DFT results

* PdLaGe2Si (space group I4mm), ε_biax = +2% in the (100) plane: DFT-r2SCAN c-axis length 9.947 Å, theoretical density 6.979 g/cc, mean NN distance 2.615 Å, shortest center-to-vertex distance in the Ge coordination polyhedron 2.504 Å, largest Ge–ligand distance in the first coordination shell 2.658 Å, lattice strain perpendicular to the (100) planes -2.149 %
* HfMg6O8 (space group Fm-3m): DFT-r2SCAN lowest optical phonon frequency at Γ (imaginary shown as negative) 154.2 cm⁻¹, mean high-frequency relative permittivity 3.154, long-wavelength index of refraction (isotropic average) 1.776, optical birefringence (extraordinary minus ordinary) 0.000
* Na4CsCl5 (space group Immm): DFT-PBEsol lowest optical phonon frequency at Γ (imaginary shown as negative) -53.72 cm⁻¹, mean high-frequency relative permittivity 2.564, long-wavelength index of refraction (isotropic average) 1.601
* Cu3W2MoTi3Hf3 (space group Imm2): DFT-r2SCAN density of states N(E) averaged over approximately EF ± 0.4 eV 0.705 states/eV per atom, max. Γ phonon freq. (computed cell) 250.4 cm⁻¹, energy of mixing ΔE_mix (reference states: HfTiMoCu and HfTiWCu, both in space group F-43m) -1.13 meV/atom